Compound  Case  Method  Remark  In 1s BE shift (initial state only) vs. mean In BE of the defect-free film [eV]  Initial-state In 1s core-level shift (CLS) from the same atom's binding energy in the pristine structure [eV]
amorphous In-Ga oxide (In:Ga = 1:2)  In atom (bonded to 6 O; 2.90 Å from the defect) at an O vacancy holding two H (charge +2; as one H on metal and a hydroxyl; the missing O was bonded to 3 Ga; nearest metals Ga at 1.8 Å, Ga at 2.3 Å, Ga at 2.7 Å, Ga at 3.0 Å and Ga at 3.0 Å)  DFT (r2SCAN)  not checked against measurements; a learned potential made the glass; without the cell's charged background, about 0.2 eV higher per unit of positive charge; with the core hole its sign may differ  -0.14  0.31